Task: estimate the PBE0 result for Sr2LuSbO6 (C2/m).
Answer: E_onset (α = 10 μm⁻¹) 6.905 eV, R at 589 nm 8.830 %, n at 589 nm 1.846, extinction coefficient κ (λ = 589 nm) 0.000, n at 193 nm 2.259 and extinction coefficient κ (λ = 193 nm) 0.056